Calculated properties

crystal	symmetry	system	theory	result
WMo$_2$S$_5$Te	P3m1	-	HSE06+D3(BJ)	computed smallest direct gap 1.177 eV
CdHgSeTe	Pmm2	+3% biaxial strain in the (010) plane, other dimensions held	r²SCAN	average nearest-neighbor distance 2.774 Å; min. Hg–1NN distance 2.785 Å; distance from mercury to the furthest atom in its first coordination sphere 2.862 Å